Simulation summary

According to HISS, the (C_{Si}–Ge_{Si}) defect complex in low quartz (silica) (net spin 0 μB at charge 0 and 1 μB at charge -1) (remark: one charge is never the lowest (negative U); one vibration describes it poorly; such values missed their lab check) has a mean number of phonons emitted (Huang–Rhys factor) on relaxing in charge state 0 from the charge -1 geometry of 97, a ħω_eff, charge state q = 0, along the 0/-1 configuration coordinate of 27 meV, a ħω_eff, charge state q = -1, along the 0/-1 configuration coordinate of 32 meV and an emission FWHM at 0 K for hole capture in charge state -1 of 0.71 eV.